First-principles data

MgMnSe2 [#115], +2% (001) biaxial strain; mTASK; total magnetic moment per atom 1.25 μ_B/atom
MoNi3Co2 [#187]; PBEsol+SOC; total magnetic moment per atom 0.77 μ_B/atom